Computed values

## MoPt (space group Amm2)
r²SCAN results
reflectance at a wavelength of 450 nm: 64 %
reflectance at a wavelength of 550 nm: 62 %
reflectance at a wavelength of 633 nm: 62 %
reflectance at a wavelength of 650 nm: 62 %

## tetragonal Ta₂MnCoIr₂Zn₂ (space group P4̄m2, No. 115)
r²SCAN results
reflectance at a wavelength of 450 nm: 49 %
reflectance at a wavelength of 550 nm: 48 %
reflectance at a wavelength of 633 nm: 47 %
reflectance at a wavelength of 650 nm: 47 %

## La3YBi5 (space group P63/mcm)
r²SCAN+rVV10 results
reflectance at a wavelength of 450 nm: 46 %
reflectance at a wavelength of 550 nm: 51 %
reflectance at a wavelength of 633 nm: 49 %
reflectance at a wavelength of 650 nm: 48 %

## monoclinic Mg₅Ru (space group C2/m, No. 12)
r²SCAN results
reflectance at a wavelength of 450 nm: 64 %
reflectance at a wavelength of 550 nm: 56 %
reflectance at a wavelength of 633 nm: 53 %
reflectance at a wavelength of 650 nm: 53 %

## TiAl2Si (space group I4/mmm)
r²SCAN results
reflectance at a wavelength of 450 nm: 57 %
reflectance at a wavelength of 550 nm: 56 %
reflectance at a wavelength of 633 nm: 57 %
reflectance at a wavelength of 650 nm: 56 %

## Ca3PdAg8 (space group R3m)
r²SCAN results
reflectance at a wavelength of 450 nm: 62 %
reflectance at a wavelength of 550 nm: 68 %
reflectance at a wavelength of 633 nm: 74 %
reflectance at a wavelength of 650 nm: 76 %

## ScTa2Ru5B2 (space group Cmmm)
r²SCAN results
reflectance at a wavelength of 450 nm: 56 %
reflectance at a wavelength of 550 nm: 55 %
reflectance at a wavelength of 633 nm: 54 %
reflectance at a wavelength of 650 nm: 54 %

## cubic Fe₁₅Pd (space group Pm3̄m, No. 221)
r²SCAN results
reflectance at a wavelength of 450 nm: 49 %
reflectance at a wavelength of 550 nm: 53 %
reflectance at a wavelength of 633 nm: 55 %
reflectance at a wavelength of 650 nm: 55 %

## tetragonal Pr₉Ga₄ (space group I4/m, No. 87)
r²SCAN results
reflectance at a wavelength of 450 nm: 56 %
reflectance at a wavelength of 550 nm: 56 %
reflectance at a wavelength of 633 nm: 57 %
reflectance at a wavelength of 650 nm: 58 %

## La3Pd2PtSn3 (space group P-62m)
r²SCAN results
reflectance at a wavelength of 450 nm: 49 %
reflectance at a wavelength of 550 nm: 50 %
reflectance at a wavelength of 633 nm: 54 %
reflectance at a wavelength of 650 nm: 55 %

## orthorhombic LaIrAl (space group Pbcm, No. 57)
r²SCAN results
reflectance at a wavelength of 450 nm: 48 %
reflectance at a wavelength of 550 nm: 56 %
reflectance at a wavelength of 633 nm: 54 %
reflectance at a wavelength of 650 nm: 54 %

## trigonal La₃Al₄Si₆ (space group P3̄m1, No. 164)
r²SCAN results
reflectance at a wavelength of 450 nm: 47 %
reflectance at a wavelength of 550 nm: 46 %
reflectance at a wavelength of 633 nm: 43 %
reflectance at a wavelength of 650 nm: 42 %

## orthorhombic YCuGa₄ (space group Cmcm, No. 63)
r²SCAN results
reflectance at a wavelength of 450 nm: 66 %
reflectance at a wavelength of 550 nm: 66 %
reflectance at a wavelength of 633 nm: 66 %
reflectance at a wavelength of 650 nm: 66 %

## tetragonal AgAu₅Zn₈ (space group I4̄, No. 82)
r²SCAN results
reflectance at a wavelength of 450 nm: 77 %
reflectance at a wavelength of 550 nm: 75 %
reflectance at a wavelength of 633 nm: 74 %
reflectance at a wavelength of 650 nm: 75 %

## Ta3Mo2Fe (space group P4/mmm)
r²SCAN results
reflectance at a wavelength of 450 nm: 53 %
reflectance at a wavelength of 550 nm: 57 %
reflectance at a wavelength of 633 nm: 55 %
reflectance at a wavelength of 650 nm: 55 %

## cubic MgZrAgZn (space group F4̄3m, No. 216)
r²SCAN results
reflectance at a wavelength of 450 nm: 53 %
reflectance at a wavelength of 550 nm: 50 %
reflectance at a wavelength of 633 nm: 52 %
reflectance at a wavelength of 650 nm: 53 %

## rhombohedral CaRh₃Si₇ (space group R3̄c, No. 167)
r²SCAN results
reflectance at a wavelength of 450 nm: 51 %
reflectance at a wavelength of 550 nm: 44 %
reflectance at a wavelength of 633 nm: 46 %
reflectance at a wavelength of 650 nm: 48 %

## orthorhombic Mg₂Ir₂In (space group Immm, No. 71)
r²SCAN results
reflectance at a wavelength of 450 nm: 46 %
reflectance at a wavelength of 550 nm: 52 %
reflectance at a wavelength of 633 nm: 54 %
reflectance at a wavelength of 650 nm: 54 %

## orthorhombic SrPdBi₂ (space group Cmcm, No. 63)
r²SCAN+rVV10 results
reflectance at a wavelength of 450 nm: 39 %
reflectance at a wavelength of 550 nm: 46 %
reflectance at a wavelength of 633 nm: 53 %
reflectance at a wavelength of 650 nm: 54 %

## La4GeSeS2 (space group P2/m)
r²SCAN+rVV10 results
reflectance at a wavelength of 450 nm: 25 %
reflectance at a wavelength of 550 nm: 26 %
reflectance at a wavelength of 633 nm: 30 %
reflectance at a wavelength of 650 nm: 31 %

## cubic Mo₃Re₂C (space group P4₁32, No. 213)
r²SCAN results
reflectance at a wavelength of 450 nm: 56 %
reflectance at a wavelength of 550 nm: 62 %
reflectance at a wavelength of 633 nm: 62 %
reflectance at a wavelength of 650 nm: 63 %

## PaCuSi (space group P63/mmc)
r²SCAN results
reflectance at a wavelength of 450 nm: 49 %
reflectance at a wavelength of 550 nm: 52 %
reflectance at a wavelength of 633 nm: 54 %
reflectance at a wavelength of 650 nm: 55 %

## orthorhombic La₂Ni₃Si (space group Fmmm, No. 69)
r²SCAN results
reflectance at a wavelength of 450 nm: 53 %
reflectance at a wavelength of 550 nm: 58 %
reflectance at a wavelength of 633 nm: 64 %
reflectance at a wavelength of 650 nm: 64 %

## BaPd2Zn2 (space group I4/mmm)
r²SCAN results
reflectance at a wavelength of 450 nm: 50 %
reflectance at a wavelength of 550 nm: 58 %
reflectance at a wavelength of 633 nm: 54 %
reflectance at a wavelength of 650 nm: 54 %

## monoclinic PtAg₅ (space group Cm, No. 8)
r²SCAN results
reflectance at a wavelength of 450 nm: 58 %
reflectance at a wavelength of 550 nm: 64 %
reflectance at a wavelength of 633 nm: 66 %
reflectance at a wavelength of 650 nm: 67 %

## orthorhombic Ca₈Si₁₁ (space group Imm2, No. 44)
r²SCAN results
reflectance at a wavelength of 450 nm: 42 %
reflectance at a wavelength of 550 nm: 37 %
reflectance at a wavelength of 633 nm: 35 %
reflectance at a wavelength of 650 nm: 35 %

## tetragonal Ba₂Pt₃AuSb₄ (space group P4̄m2, No. 115)
r²SCAN+rVV10 results
reflectance at a wavelength of 450 nm: 43 %
reflectance at a wavelength of 550 nm: 44 %
reflectance at a wavelength of 633 nm: 48 %
reflectance at a wavelength of 650 nm: 50 %

## Ba4CaSn3O12 (space group Im-3m)
r²SCAN results
reflectance at a wavelength of 450 nm: 8 %
reflectance at a wavelength of 550 nm: 6 %
reflectance at a wavelength of 633 nm: 5 %
reflectance at a wavelength of 650 nm: 4 %

## orthorhombic La₃Mg₄Ga₄ (space group Immm, No. 71)
r²SCAN results
reflectance at a wavelength of 450 nm: 65 %
reflectance at a wavelength of 550 nm: 61 %
reflectance at a wavelength of 633 nm: 59 %
reflectance at a wavelength of 650 nm: 59 %

## tetragonal Y₅CuGa₄ (space group P4/mmm, No. 123)
r²SCAN results
reflectance at a wavelength of 450 nm: 61 %
reflectance at a wavelength of 550 nm: 58 %
reflectance at a wavelength of 633 nm: 60 %
reflectance at a wavelength of 650 nm: 60 %

## hexagonal Ti₅Zn (space group P6̄2m, No. 189)
r²SCAN results
reflectance at a wavelength of 450 nm: 54 %
reflectance at a wavelength of 550 nm: 58 %
reflectance at a wavelength of 633 nm: 59 %
reflectance at a wavelength of 650 nm: 60 %

## tetragonal SrRhSi (space group P4/nmm, No. 129)
r²SCAN+rVV10 results
reflectance at a wavelength of 450 nm: 34 %
reflectance at a wavelength of 550 nm: 44 %
reflectance at a wavelength of 633 nm: 54 %
reflectance at a wavelength of 650 nm: 56 %